According to DFT (LDA), SnTiSe$_4$ (P3m1) (remark: without LO-TO splitting) has a maximum zone-center phonon frequency (no LO-TO splitting) of 275 1/cm.